- pristine surface of amorphous InGaZnO₄, surface In atom (bonded to 3 O, and to C of the adsorbate; 0.6 Å below the adsorbate-free surface's top heavy atom) beside reacted AlMe3 (split into C2H6Al (on O and Zn) and CH3 (on In)), adsorption density 0.86 nm⁻²: PBEsol ΔSCF on r2SCAN+rVV10 geometries (remark: its lab check passed, but had no case like this; one small patch, and a learned potential made the glass; other products may be lower) In 3d5/2 core-level shift with respect to the substrate line -0.20 eV
- fluorinated bixbyite In₂O₃(111) surface (3.4 bridging F/nm²), surface In atom (bonded to 3 O and 3 F; 1.5 Å below the surface's top heavy atom): PBEsol ΔSCF on r2SCAN+rVV10 geometries (remark: its lab check passed, but had no case like this) In 3d5/2 core-level shift with respect to the substrate line 0.87 eV